We ran DFT (PBEsol) on ordered Ba$_{0.5}$Sr$_{0.5}$HfO$_{3}$ [P4/mmm] and found that its atomic volume is 14.2 Å^3/atom. When In2PAs [P-4m2] is calculated with PET-MAD-S 1.6+D3(BJ) (machine-learned potential), the E$_{f}$ is -0.36 eV atom⁻¹. When HfZrTi2Nb2N6 [P3m1] (2 + 2 superlattice) is calculated with LDA (VWN), the theoretical bandgap energy is 0.00 eV. When Cu2 Ga1 O4 Sc1 [P$\bar{6}$m2] (2/2 superlattice) is calculated with LDA+U, the effective mass of electrons is 0.55 m₀.